r2SCAN meta-GGA predicts that HgZn2Te3 (I2_12_12_1, orthorhombic) has a formation energy of -0.30 eV/atom.
r2SCAN meta-GGA gives Hg2Cd2MgS5 (R3m, rhombohedral) a formation energy of -0.75 eV/atom.